{"formula": "tetragonal AgAuAl2Te4", "sg": "No. 82", "xc": "r2SCAN+rVV10", "rms displacement along one axis at 0 K (Ag) [Å]": 0.053, "rms displacement along one axis at 0 K (Au) [Å]": 0.051, "rms displacement along one axis at 0 K (Al) [Å]": 0.055, "rms displacement along one axis at 0 K (Te) [Å]": 0.042}